DFT (PBE) predicts that Y2PtSnO6 [R-3] (on the lattice of La2PtSnO6) has a DOS within ~0.2 eV of E_F of 0.704 states/eV per atom.

DFT (PBE) gives a sheet of SnCdSe2 (+0.75% uniaxial strain along a shortest lattice vector) a directionally averaged hole effective mass (harmonic mean) of 0.697 m0, a strain energy of 0.156 meV/atom and a uniaxial membrane stress (negative in compression) of 0.183 N/m.

DFT (r2SCAN) gives In₈P₇As [R3, no. 146] (-2.4% [0001] uniaxial strain) an a of 10.33 angstrom, a c-axis length of 12.25 angstrom, a ρ of 5.324 g/cm3, an average nearest-neighbor distance of 2.534 angstrom, a shortest As nearest-neighbour distance of 2.588 angstrom and a longest As bond length in the first coordination shell of 2.677 angstrom.

DFT (PBEsol) predicts that NiCu3 [P-6m2] has a DOS within ~0.2 eV of E_F of 0.506 states/eV per atom and an average v_F of 5.477 10⁵ m/s.

DFT (r2SCAN) predicts that RuSi₂ (ruthenium silicide) [Fm3̄m, no. 225] has a DOS within ~0.2 eV of E_F of 0.688 states/eV per atom and an average v_F of 6.134 10⁵ m/s.

PET-OMAD-S (machine-learned potential) predicts that MgZn₃O₄ (magnesium zinc oxide) [Amm2, no. 38] (-1% [100] uniaxial strain) has an average volume per atom of 12.3 Å³/atom.

HSEsol gives ZrSiO₄ [F4̄3m, no. 216] (in the GeSiO₄ lattice) a calculated band gap of 6.68 eV. Experiment gives unstrained ZrSiO4 (body-centred tetragonal, I41/amd) a band gap of 6.5 eV (approximate).

DFT (PBE) predicts that ZnSiN₂ [P3m1, no. 156] has an a of 3.073 angstrom, a c-axis length of 5.271 angstrom, a ρ of 4.681 g/cm3, an average nearest-neighbor distance of 1.792 angstrom, a shortest Zn nearest-neighbour distance of 1.958 angstrom and a longest Zn bond length in the first coordination shell of 2.125 angstrom.

DFT (LDA) gives K2CdF2Br2 [P4/mmm] a heat of formation of -2.38 eV atom⁻¹.

DFT (PBEsol) predicts that AlScO₃ (aluminum scandium oxide) [P3m1, no. 156] has a minimum optical phonon frequency ω_min at the Γ point (imaginary modes negative) of 131.8 cm⁻¹.

HSE06@PBE gives a sheet of SnS (on the lattice of SnSe) a calculated E_g (direct) of 2.136 eV.

DFT (PBE) predicts that Ga₂PAs [Cm, no. 8] has a directionally averaged hole effective mass (harmonic mean) of 0.122 m0.